Calculations on an isolated In adatom on H-passivated Si(111) with one H per top-layer Si atom with r2SCAN+rVV10 (remark: this method missed its lab check on metal adatoms; a lower site between the capping atoms may have been missed) yield an adsorption energy from the free atom (negative if bound) of -0.760 eV.

Calculations on H atom transfer from adsorbed CH3NH to the Si-terminated (112) surface of tetragonal WSi2, leaving CH2NH* with optB88-vdW//rev-vdW-DF2 (remark: the same calculation in rev-vdW-DF2 missed its lab check) yield an activation barrier from the adsorbed reactant of 1.25 eV.

With r2SCAN+rVV10, we obtain for NiCp2 adsorbed on bare TiN(100) (coverage 0.86 per nm², intact) (remark: at best metastable, as a reacted form is lower in r2SCAN+rVV10) a net Bader charge on the adsorbate of -0.15 e, a work function change on adsorption of 0.07 eV and a magnitude of the adsorbate's Hirshfeld spin moment of 1.66 μB.

With scalar-relativistic r2SCAN, we obtain for an isolated system of one neutral argon atom and one neutral selenium atom (lowest electronic state found) a highest occupied orbital energy (1.8 Å apart) of -5.30 eV, a highest occupied orbital energy (2 Å apart) of -5.48 eV, a highest occupied orbital energy (2.2 Å apart) of -5.64 eV, a highest occupied orbital energy (2.4 Å apart) of -5.60 eV, a highest occupied orbital energy (2.6 Å apart) of -5.70 eV and a highest occupied orbital energy (2.8 Å apart) of -5.79 eV.

Calculations on an isolated system of one neutral technetium atom and one neutral iodine atom (lowest electronic state found, spin-unrestricted) with scalar-relativistic Hartree-Fock (remark: unlike r2SCAN's) yield a net number of unpaired spins (1.3 Å apart) of 4, a net number of unpaired spins (1.4 Å apart) of 4, a net number of unpaired spins (1.5 Å apart) of 4, a net number of unpaired spins (1.6 Å apart) of 4 and a net number of unpaired spins (2.2 Å apart) of 6.

Calculations on a Ga atom (bonded to 5 O at 1.85 to 2.06 Å) in low-density a-InGaZnO4 model with ρ = 4.75 g·cm⁻³ (defect-free, quenched sample 7) with DFT-r2SCAN (remark: such values missed their lab check; a learned potential made the glass) yield a quadrupole coupling C_Q of ⁷¹Ga of 8.0 MHz and a field-gradient asymmetry η of 0.52.

Calculations on substitutional defect Sn_W in an unsupported 2H-WS2 sheet one monolayer thick with DFT-HSE06 (remark: not checked against measurements) yield a formation energy when neutral (from α-Sn and bcc W) of 5.74 eV.

Calculations on a regular O atom near the interface of amorphous Al2O3 on β-Ga2O3(-201) (1.9 Å into the amorphous Al2O3 from interface 2, total charge +1, reaction: O-H → H on another O, sought towards the channel's middle) with DFT-HSE06 (remark: one path at one site in one model; an end point may not be fully relaxed; not checked against measurements) yield a forward barrier of 0.15 eV, a reverse barrier of 0.09 eV and a reaction energy (final less initial state) of 0.06 eV.

Calculations on the reaction O-H* + SiCl4 → O-SiCl3* + HCl on amorphous SiO2 with 4.1 OH per nm² (1.45 nm² cell, gas at 10 Pa) with transition-state theory on r2SCAN+rVV10 (remark: not checked against measurements; one patch of a glass that a learned potential made; the slab has a lower form) yield a Arrhenius activation energy of desorption of the gaseous product (250 °C) of 0.30 eV, a log10 of the prefactor of desorption of the gaseous product in s⁻¹ (250 °C) of 15.3 and a log10 of the rate constant of desorption of the gaseous product in s⁻¹ (250 °C) of 12.4.

With r2SCAN+rVV10, we obtain for tricarbonyl(1,3-cyclohexadiene)ruthenium adsorbed on amorphous Si2N2O with 1.7 NH2, 3.4 OH and 3.4 NH per nm² (coverage 0.85 per nm², intact) (remark: one small patch, and a learned potential made the glass; the surface is metastable, as it has a lower form) a net Bader charge on the adsorbate of 0.00 e and a vacuum level shift on adsorption of 0.13 eV.

With DFT-r2SCAN, we obtain for an O atom (bonded to 4 Ga; 2.52 Å from the defect) at interstitial H (charge -1; as a hydroxyl; nearest metals Ga at 2.4 Å, Ga at 2.6 Å, Ga at 2.7 Å, Ga at 2.8 Å and Ga at 2.9 Å) in amorphous Ga2O3 (remark: such values missed their lab check; a learned potential made the glass; metals trap two of the electrons, and in HSE06 such forms are almost never as stable as charge +1; includes a lasting rearrangement of the glass) a quadrupole coupling C_Q of ¹⁷O of -2.26 MHz and a field-gradient asymmetry η of 0.34.

With CCSD(T)//ωB97X-D3(BJ), we obtain for the gas-phase ion-pair formation e⁻ + Ga(allyl) → Ga⁺ + allyl⁻ + e⁻ (remark: not checked against measurements) a thermochemical threshold energy at 0 K of 7.78 eV.

Calculations on antipolar o-ZrO2 (Pbca) with 6.25% Er cation substitution compensated by 1.56% vacancies on the O sublattice (stress-free, one quasi-random Zr30Er2O63 cell) with DFT-r2SCAN (remark: not checked against measurements) yield a shortest edge of the pseudocubic cell of 5.061 Å, a middle edge of the pseudocubic cell of 5.125 Å and a longest edge of the pseudocubic cell of 5.280 Å.

With DFT (LDA), we obtain for calcium-doped ZrO2 in the polar Pca2_1 phase, Ca on 3.12% of cation sites with compensating V_O on 1.56% of O sites (clamped to the polar phase's (111) plane at +1% biaxial strain, in its own lowest orientation, one quasi-random Zr31CaO63 cell) (remark: not checked against measurements) a shortest edge of the pseudocubic cell of 5.042 Å, a middle edge of the pseudocubic cell of 5.064 Å and a longest edge of the pseudocubic cell of 5.235 Å.

Calculations on the gas-phase ion-pair formation e⁻ + C2H5Br → CH2Br⁺ + CH3⁻ + e⁻ (parent molecule: bromoethane) with r2SCAN-D4//ωB97X-D3(BJ) (remark: not checked against measurements) yield a thermochemical threshold energy at 0 K of 12.38 eV.

Calculations on gaseous MoMeCl5⁻ (doublet, anion of: pentachloro(methyl)molybdenum) with ωB97X-D3(BJ) yield a Mo-C distance of 2.130 Å, a shortest Mo-Cl distance (center to ligand) of 2.284 Å, a longest Mo-Cl distance (center to ligand) of 2.454 Å, a smallest C-Mo-Cl angle of 74 degrees, a largest C-Mo-Cl angle of 153 degrees and a smallest Cl-Mo-Cl angle of 79 degrees.

With r2SCAN+rVV10, we obtain for the reaction C4H10O3P* → C4H10O2P* + O* at a full inhibitor layer of butylphosphonic acid (bound by BuPO3H2 → PC4H10O3* + H*; 3.8 per nm²) on bare C54-TiSi2(001) (1.57 nm² cell) (remark: this method missed its lab check on layers' densities and losses; the products may lie far above their lowest places; the slab has a lower form) a reaction energy (to the adsorbed products) of 0.39 eV.

With r2SCAN+rVV10, we obtain for polar orthorhombic (Pca21) ZrO2 with Al on 6.25% of the cation sites and compensating vacancies on 1.56% of the O sites (clamped to the polar phase's (001) plane at -2% biaxial strain, in its own lowest orientation, one quasi-random Zr30Al2O63 cell) (remark: not checked against measurements) a shortest edge of the pseudocubic cell of 4.943 Å, a middle edge of the pseudocubic cell of 5.151 Å and a longest edge of the pseudocubic cell of 5.274 Å.

With LAK on r2SCAN geometries, we obtain for an O atom (neighbours Zn at 1.87 Å (which has 4 O), Zn at 1.91 Å (4 O), In at 2.03 Å (5 O); 3.4 Å from the defect) at an O vacancy holding one H (charge -1; as H on metal; the missing O was bonded to 2 In and 2 Zn; nearest metals Zn at 2.0 Å, In at 2.1 Å, In at 2.3 Å, Zn at 2.4 Å and Ga at 2.7 Å) in amorphous InGaZnO_x (In/Ga/Zn molar ratio 2/1/2) (remark: such values missed their lab check; a learned potential made the glass; it may ionize in a larger cell; metals trap two of the electrons, and in HSE06 such forms are almost never as stable as charge +1) a quadrupole coupling C_Q of ¹⁷O of 3.72 MHz and a field-gradient asymmetry η of 0.55.

With HSE06 on r2SCAN geometries, we obtain for an In atom (bonded to 4 O; 3.92 Å from the defect) at interstitial H (charge -1; as a hydroxyl; nearest metals Ga at 2.4 Å, In at 2.5 Å, Ga at 3.0 Å, In at 3.3 Å and Ga at 3.3 Å) in amorphous InGaZnO_x (In/Ga/Zn molar ratio 1/2/1) (remark: such values missed their lab check, which had only other elements; a learned potential made the glass; metals trap two of the electrons, and in HSE06 such forms are almost never as stable as charge +1; includes a lasting rearrangement of the glass) a quadrupole coupling C_Q of ¹¹⁵In of -274 MHz.

With scalar-relativistic PBE0, we obtain for an isolated pair of neutral Mn and As atoms (lowest electronic state found, classical scattering by the repulsive part of the potential, by centre-of-mass energy) (remark: not checked against measurements) a momentum-transfer cross section (at 100 eV) of 3.73 Å², a momentum-transfer cross section (at 300 eV) of 2.30 Å², a momentum-transfer cross section (at 1000 eV) of 1.19 Å² and a momentum-transfer cross section (at 3000 eV) of 0.597 Å².

With DFT-PBEsol, we obtain for Ag2ScAl [Fm-3m] (remark: not checked against measurements) a product ρλ of resistivity and mean free path (constant mean free path) of 13.6 ×10⁻¹⁶ Ω m².

With harmonic transition-state theory on RPBE//rev-vdW-DF2, we obtain for the reaction TaCp(CO)4* → Ta(cyclo[CCHCHCHCH])(CO)4* + H* on Si-terminated TaSi2(10-12) (remark: the surface itself rearranges; the reactant is unbound in this method, so this means little) a log10 of the forward rate constant in s⁻¹ (200 °C) of 3.2, a log10 of the forward rate constant in s⁻¹ (300 °C) of 4.9 and a log10 of the forward rate constant in s⁻¹ (400 °C) of 6.2.

Calculations on gaseous Ru(NH2)2⁺ (doublet, cation of: diamidoruthenium) with ωB97X-D3(BJ) yield a zero-point energy of 1.431 eV, a lowest harmonic wavenumber of 192 cm-1 and a highest harmonic wavenumber of 3595 cm-1.

With HISS + one-dimensional multiphonon theory with HSE06 coupling, we obtain for a nitrogen monovacancy in wurtzite GaN (net spin 0 μB at charge +3 and 1 μB at charge +2) (remark: one charge is never the lowest (negative U); other routes probably dominate; the repulsion is overstated; depends on where the coupling is taken; such values missed their lab check badly, and real capture can be far faster) a direct multiphonon capture cross-section at 300 K (hole capture at charge +2) of 2.8e-21 cm².

With DFT-PBEsol, we obtain for P diffusion along the Σ9 (221)[1-10] symmetric tilt grain boundary in fcc Cu (remark: the same calculation in r2SCAN missed its lab check) an activation energy including any defect formation (along [1-10]) of 0.94 eV, an activation energy including any defect formation (along [11-4]) of 1.38 eV, an activation energy in the easiest direction minus the bulk's of -0.70 eV and an activation energy in the easiest direction minus the bulk's, plus the segregation energy of -1.27 eV.

Calculations on the gas-phase ligand-exchange reaction ZnCl2 + AlH3 → ZnHCl + AlH2Cl with CCSD(T)//ωB97X-D3(BJ) (remark: not checked against measurements) yield a reaction enthalpy at 298 K of -47.7 kJ/mol.

With r2SCAN + SOC + Boltzmann transport with a constant mean free path, we obtain for HfAu [P4/nmm] (r2SCAN structure) (remark: not checked against measurements) a transverse orbital magnetoresistance Δρ/ρ (averaged over three axes, with field times mean free path at 100 T nm) of 0.64 %, a transverse orbital magnetoresistance Δρ/ρ (averaged over three axes, with field times mean free path at 1000 T nm) of 23 %, a longitudinal orbital magnetoresistance Δρ/ρ (averaged over three axes, with field times mean free path at 100 T nm) of 0.20 % and a longitudinal orbital magnetoresistance Δρ/ρ (averaged over three axes, with field times mean free path at 1000 T nm) of 5.6 %.

With ωB97M-V//PBE0-D3(BJ), we obtain for the gas-phase reaction Zr(nBu)Cl3 → ZrHCl3 + C4H8 (C4H8: 1-butene) (remark: not checked against measurements; the saddle lies below the separated products) an activation enthalpy at 298 K (one step) of 105.5 kJ/mol, a Gibbs energy of activation at 298 K and 1 bar (one step) of 110 kJ/mol, a Gibbs energy of activation at 500 K and 1 bar (one step) of 112 kJ/mol and a Gibbs energy of activation at 700 K and 1 bar (one step) of 114 kJ/mol.

Calculations on MoO2I2* → MoO2I* + I* on Mo(110) precovered with 10.7 O/nm² (1.12 nm² cell) with harmonic transition-state theory on rev-vdW-DF2 (remark: this method missed its lab check on clean surfaces' barriers; the layer rearranges into a higher form than its reference, and a lower one may exist; it may split as it lands; the layer has a lower arrangement that the search missed; the barrier may be far too high, as the path may not begin at the reactant's lowest pose; no saddle was found on the path) yield a log10 of the forward rate constant in s⁻¹ (200 °C) of 8.5, a log10 of the forward rate constant in s⁻¹ (300 °C) of 9.4 and a log10 of the forward rate constant in s⁻¹ (400 °C) of 10.0.

Calculations on an O dangling bond on a single Si near the SiO2/Si(001) interface (model 2) (3.4 Å into the amorphous SiO2 from interface 2, total charge 0, reaction: O-H → bare O + H in a nearby bond) with r2SCAN + transition-state theory with a kT/h prefactor (remark: one path at one site in one model; an end point may not be fully relaxed; not checked against measurements) yield a log10 of the zero-point-corrected forward rate per second (at 125 °C) of -29.7, a log10 of the zero-point-corrected forward rate per second (at 400 °C) of -12.1, a log10 of the zero-point-corrected reverse rate per second (at 125 °C) of 8.6 and a log10 of the zero-point-corrected reverse rate per second (at 400 °C) of 10.6.

With PBEsol on r2SCAN+rVV10 geometries, we obtain for (Zn, H) co-doped anatase TiO2 (1 Zn_Ti + 2 H_i in 8 f.u.) (lowest arrangement found, stress-free, space group P1, the ideal anatase cell's axes a ≤ b) (remark: this method missed its lab check) an optical permittivity along a of 6.50, an optical permittivity along b of 6.50 and an optical permittivity along c of 5.62.